DFT results

1. α-Al2O3, (O_i + O_i) complex, charge +2, spin 1, about C1 symmetry, nucleus: Al with 6 O at 1.83 to 2.00 Å, 1.86 Å from the atom with the most spin: DD-PBE0 on HSE06 geometries (remark: the isotropic part lacks core polarization) a_iso(²⁷Al) -10.4 MHz, axial part b of the aluminum-27 hyperfine interaction (A∥ = A_iso + 2b) 0.68 MHz
2. AlN, (V_N + C_N) complex, charge -1, spin 1/2, about Cs symmetry, nucleus: Al with 3 N at 1.90 to 1.95 Å, with the most spin, mean of 2 alike: PBEsol on HSE06 geometries (remark: the isotropic part lacks core polarization) a_iso(²⁷Al) 164 MHz, axial part b of the aluminum-27 hyperfine interaction (A∥ = A_iso + 2b) 13.9 MHz